{"compound": "wurtzite-type AlN with indium substituted on 8.33% of the cation sites", "system": "(0001) film at +2% biaxial strain, one quasi-random Al44In4N48 cell", "method": "DFT (LDA)", "remark": "the same calculation in r2SCAN+rVV10 missed its lab check", "electromechanical coupling kt² [%]": 12.0}